First-principles data

PBE predicts that a (001) slab of Ta$_{2}$NbSi$_{6}$ (thickness ≈ 13 Å, indexed as {0001} in the underlying hexagonal cell) has a density of states within about 0.2 eV of the Fermi energy of 0.655 states/eV per atom.
MACE-MPA-0 (machine-learned potential) predicts that a neutral Si vacancy (site 1 of 3) in MoSi3C4 (P3m1) (32-atom cell, from the pure elements) has an E$_{form}$ of 5.33 eV.
PBEsol predicts that TiW$_{2}$ (#69) has a density of states within about 0.2 eV of the Fermi energy of 0.981 states/eV per atom and a mean magnitude of the group velocity on the Fermi surface of 4.613 10⁵ m/s.
mBJ gives BiSbS$_{2}$Te (#8) an electron effective mass of 0.20 m_0.
HSE06 predicts that a 2D slab of α-gallium germanium telluride (2-layer stack) has a calculated E$_{g}$^dir of 1.210 eV.
PBEsol predicts that a neutral O vacancy (site 3 of 5) in MgZn4O5 (R3m) (30-atom cell, from the pure elements) has an E$_{form}$ of 4.39 eV.
PBE+D3(BJ) predicts that a 2D slab of Sb$_{2}$SeTe$_{2}$ (#160) (3-layer stack) has a cleavage energy of 0.52 J m-2.
PBE predicts that the (100) surface plane of B31 manganese phosphide (t$_{film}$ = 10.4 Å) has a density of states within about 0.2 eV of the Fermi energy of 0.647 states/eV per atom, a spin polarization ratio near the Fermi energy of -12.81 % and a largest local magnetic moment (spin contribution) of 2.432 μ_B.